Task: estimate the r²SCAN result for Sr2Rh3 (space group Cmce) (remark: another defect is cheaper).
Answer: lowest E_f (antisite pair) 3.75 eV

Q: What does r²SCAN give for Zr2SnN (space group P63/mmc)?
A: The lowest E_f (antisite pair) is 3.77 eV.

Task: estimate the r2SCAN+rVV10 result for GaAl2Te3 (space group C2/m).
Answer: lowest E_f (antisite pair) 0.01 eV

Q: What does r²SCAN give for columbite-type cadmium metaniobate?
A: The lowest E_f (antisite pair) is 1.91 eV.

Task: estimate the r²SCAN result for Fe3Ga2Ge4 (space group Cmcm).
Answer: lowest E_f (antisite pair) 0.10 eV

Q: What does r²SCAN give for Fe2Zn (space group P-3m1)?
A: The lowest E_f (antisite pair) is -0.18 eV.

Q: What does r2SCAN+rVV10 give for zinc-blende InAs (space group F-43m) (elements: metals)?
A: The lowest E_f (antisite pair) is 2.60 eV.

Task: estimate the r²SCAN result for AgCuCdSiTe4 (space group I-4).
Answer: lowest E_f (antisite pair) 0.11 eV

Q: What does r²SCAN give for Mg3MoN4 (space group Pmn2_1)?
A: The lowest E_f (antisite pair) is 3.93 eV.

Q: What does r²SCAN give for Cu2FeGeSe4 (space group I-42m)?
A: The lowest E_f (antisite pair) is 0.25 eV.

Task: estimate the HSE result for chalcopyrite MgSnAs2 (space group I-42d).
Answer: lowest E_f (antisite pair) 0.82 eV

Task: estimate the r2SCAN+rVV10 result for distorted perovskite calcium hafnium sulfide.
Answer: lowest E_f (antisite pair) 1.54 eV

Task: estimate the r²SCAN result for defect chalcopyrite cadmium gallium telluride.
Answer: lowest E_f (antisite pair) 0.38 eV

Q: What does r²SCAN give for CaNiGe (space group Pnma)?
A: The lowest E_f (antisite pair) is 1.41 eV.

Task: estimate the r²SCAN result for FeGa2Se4 (space group P-42m).
Answer: lowest E_f (antisite pair) 0.27 eV

Q: What does r2SCANh give for antiperovskite Sr3BiN (elements: metals)?
A: The lowest E_f (antisite pair) is 7.48 eV.

Task: estimate the r²SCAN result for Sc7Ru2Te2 (space group Imm2).
Answer: lowest E_f (antisite pair) 1.85 eV

Task: estimate the r²SCAN result for LiRhAl2 (space group Fm-3m).
Answer: lowest E_f (antisite pair) 0.78 eV

Q: What does r²SCAN give for Co14Pt (space group P4_2/mnm)?
A: The lowest E_f (antisite pair) is -0.72 eV.

Task: estimate the r2SCAN+rVV10 result for BaIn2Sb4 (space group Pnma).
Answer: lowest E_f (antisite pair) 0.60 eV

Q: What does HSE give for SrYCuS3 (space group Pnma) (elements: metals)?
A: The lowest E_f (antisite pair) is 1.48 eV.

Task: estimate the r²SCAN result for TcAlGe (space group I4/mmm).
Answer: lowest E_f (antisite pair) -0.71 eV

Q: What does r²SCAN give for ThCo2Ge2 (space group I4/mmm)?
A: The lowest E_f (antisite pair) is 2.05 eV.

Task: estimate the r²SCAN result for Nb3Al2C (space group P4_132).
Answer: lowest E_f (antisite pair) 2.95 eV

Q: What does GGA-PBEsol give for SrMg2Cd9 (space group I4_1/amd) (elements: metals)?
A: The lowest E_f (antisite pair) is -0.05 eV.

Task: estimate the r2SCAN+rVV10 result for rock-salt GaTe (space group Fm-3m).
Answer: lowest E_f (antisite pair) 1.45 eV

Task: estimate the r²SCAN result for Y6AgS4 (space group C2/m) (elements: metals) (remark: another defect is cheaper).
Answer: lowest E_f (antisite pair) 4.52 eV

Q: What does r2SCAN+rVV10 give for AgIrTe4 (space group P2/m)?
A: The lowest E_f (antisite pair) is 0.95 eV.

Q: What does r²SCAN give for Mn5Ge (space group P-1) (elements: metals)?
A: The lowest E_f (antisite pair) is -0.08 eV.

Task: estimate the r²SCAN result for Ti3Sb (space group Pm-3n).
Answer: lowest E_f (antisite pair) 1.89 eV

Task: estimate the r²SCAN result for NaZnP (space group P4/nmm).
Answer: lowest E_f (antisite pair) 2.23 eV

Task: estimate the r²SCAN result for LaMnNi4 (space group P-6m2).
Answer: lowest E_f (antisite pair) -0.19 eV